DFT results

Ca3 Cu2 (P4/mbm); r2SCAN; unit-cell parameter a 7.743 Å; c 4.363 Å
Co1 Ga1 Pd1 Ti1 (I-4m2), neutral Ti_Pd defect, supercell size: 32 atoms, reference: pure elements; r2SCAN; defect formation energy 0.93 eV
As1 S6 Sb3, neutral V_As defect in a sheet, 40 atoms per supercell; rev-vdW-DF2; computed widest band gap in the vicinity of the Fermi level 1.031 eV; computed E_LUMO − E_HOMO 0.000 eV
Gd1 In1 Pd6 Y1 (P3m1); r2SCAN; density of states within about 0.4 eV of the Fermi energy 0.355 states/eV per atom; DOS spin polarization near E_F 3.10 %; G_H 22.20 GPa; isotropic Young's modulus in the Voigt–Reuss–Hill (VRH) scheme 62.72 GPa; max. Γ phonon freq. (computed cell) 256.1 cm⁻¹; highest spin magnetic moment among all atomic sites 7.091 μ_B
Mg4Y5Zn (P4/mmm), Ca substituting for Y (site 2 of 3), 20% Ca; r2SCAN; density of states within about 0.4 eV of the Fermi energy 0.879 states/eV per atom
RbFeO6I (P312), (11-20) surface, 10.1 Å film; HSE06; computed E_gap 1.90 eV
TaPd6Cu5, (010) film, about 12 Å thick ({110} on the underlying tetragonal axes), with Ni for the outermost Cu; PBEsol (remark: doubtful); density of states within about 0.2 eV of the Fermi energy 0.739 states/eV per atom; highest spin magnetic moment among all atomic sites 0.452 μ_B
Co1 Fe8 Mn4 Ni1 (C2); SevenNet-0 (machine-learned potential); V/N 10.8 A^3/atom
Y2LuSc3Pd6 (Immm); r2SCAN; E_f -0.91 eV atom⁻¹
Ag1 Ba1 Zn2 (R-3m), neutral N_i defect, 32 atoms per supercell; r2SCAN; largest displacement magnitude among host-lattice atoms 0.208 Å
Co5 Pd2 (C2/m); MGGAC; density of states within about 0.2 eV of the Fermi energy 0.741 states/eV per atom; DOS spin polarization near E_F -63.29 %; highest spin magnetic moment among all atomic sites 2.063 μ_B
Mo2 S3 Te1 (P2/m), 2D sheet, thickness of 3 layers; HSE06+D3 (remark: doubtful); electron affinity χ 4.63 eV